DFT results

| formula | symmetry | theory | theoretical Eg (direct) [eV] |
|---|---|---|---|
| Ag3Hg2In3Te8 | P-4 | HSE06 | 0.69 |